{"formula": "D019 WIr3", "case": "Ir-site Ti (Ti(Ir)), 1 in every 18 substituted", "xc": "vdW-DF3-opt1", "density of states within about 0.4 eV of the Fermi level [states/eV per atom]": 0.660}
{"formula": "Mg2ZrO4", "sg": "I41/amd, no. 141", "case": "Mg-site Ga (Ga(Mg)), 1 in every 8 substituted", "xc": "vdW-DF3-opt1", "remark": "doubtful: it includes the strain energy of another functional's geometry", "substitution energy [eV]": 4.5}
{"formula": "MgZnO2", "sg": "P4/nmm", "xc": "rigid-ion Morse (force field)", "volume [Å³ per atom]": 9}
{"formula": "Ta5Te2", "sg": "I4/mmm, no. 139", "case": "2D slab, thickness 1 layer", "xc": "HSE06+D3(BJ)", "density of states within about 0.2 eV of the Fermi level [states/eV per atom]": 0.447}
{"formula": "Hf6PdSb", "sg": "Pm-3, no. 200", "xc": "PET-OMat-S (machine-learned potential)", "volume [Å³ per atom]": 21}
{"formula": "MgCd2STe2", "sg": "P3m1, no. 156", "case": "Cd-site Hg (Hg(Cd)) (next to 3 S and 1 Te), 1 in every 8 substituted", "xc": "vdW-DF3-opt2", "substitution energy [eV]": 0.9}
{"formula": "BaZn2Ga6", "sg": "P4/mmm, no. 123", "case": "neutral missing Zn atom (V(Zn)), 36-atom supercell, referenced to the pure elements", "xc": "r2SCAN", "formation energy [eV]": 0.9}
{"formula": "Ta2RuNiSi2(11-20) slab", "sg": "R3m, no. 160", "case": "10.2 Å thick film", "xc": "r2SCAN", "ionization potential [eV]": 4.4}
{"formula": "Sr2Mg4InGe3", "sg": "P-4m2, no. 115", "case": "neutral missing Ge atom (V(Ge)) (4-fold site), 30-atom supercell", "xc": "PBEsol", "density of states within about 0.4 eV of the Fermi level [states/eV per atom]": 0.275}
{"formula": "V7WMo4Pd4", "sg": "I4mm, no. 107", "xc": "PBEsol", "shear modulus (Hill average) [GPa]": 81.01, "Young's modulus (Hill average) [GPa]": 217.2, "energy of mixing from V2MoPd and W2MoPd in the P4/nmm structure [meV/atom]": -27.98, "Poisson's ratio (Hill average)": 0.341, "longitudinal speed of sound in a polycrystal [km/s]": 5.814, "transverse speed of sound in a polycrystal [km/s]": 2.859}
{"formula": "CaNi2Cu4(101) slab", "sg": "I4/mmm, no. 139", "case": "11.3 Å thick film", "xc": "r2SCAN", "mean distance to the nearest neighbour [Å]": 2.423, "distance between the film's outermost nuclei [Å]": 9.770, "shortest distance between two atoms [Å]": 2.330}
{"formula": "CsRbMg2Bi2", "sg": "P4mm, no. 99", "case": "neutral missing Bi atom (V(Bi)) (site 1 of 2), 24-atom supercell", "xc": "PBEsol+D3(BJ)", "remark": "doubtful", "net spin moment of the cell [μB]": 0.000, "largest spin moment on one atom [μB]": 0.000}